{"formula": "amorphous oxide of Ga and Zn in the atomic ratio 1:5", "case": "Zn atom (bonded to 4 O; 2.47 Å from the defect) at an O vacancy holding two H (charge +2; as one H on metal and a hydroxyl; the missing O was bonded to 4 Zn; nearest metals Zn at 1.9 Å, Zn at 2.0 Å, Zn at 2.4 Å, Zn at 2.7 Å and Zn at 3.5 Å)", "xc": "HSE06 on r2SCAN geometries", "remark": "such values missed their lab check; a learned potential made the glass", "⁶⁷Zn C_Q [MHz]": 28.9}
{"formula": "amorphous In-Zn oxide (In:Zn = 1:5)", "case": "Zn atom (bonded to 5 O at 2.01 to 2.18 Å), defect-free, quenched sample 4", "xc": "r²SCAN", "remark": "such values missed their lab check; a learned potential made the glass", "⁶⁷Zn C_Q [MHz]": 15.2, "EFG asymmetry parameter η": 0.63}
{"formula": "amorphous oxide of In and Zn in the atomic ratio 1:2", "case": "Zn atom (bonded to 4 O at 1.94 to 1.97 Å), non-defective cell, melt-quench realization 3", "xc": "HSE06 on r2SCAN geometries", "remark": "such values missed their lab check; a learned potential made the glass", "⁶⁷Zn C_Q [MHz]": 9.2}
{"formula": "amorphous oxide of Ga and Zn in the atomic ratio 1:2", "case": "Zn atom (neighbours O at 1.96, 2.01 and 2.05 Å; H at 1.70 Å; nearest metal Zn at 2.90 Å; 1.7 Å from the defect) at an O vacancy holding two H (charge 0; as two H on metals; the missing O was bonded to 4 Zn; nearest metals Zn at 1.6 Å, Zn at 1.8 Å, Zn at 2.3 Å, Zn at 2.6 Å and Zn at 3.4 Å)", "xc": "r²SCAN", "remark": "such values missed their lab check; a learned potential made the glass", "⁶⁷Zn C_Q [MHz]": 15.7, "EFG asymmetry parameter η": 0.65}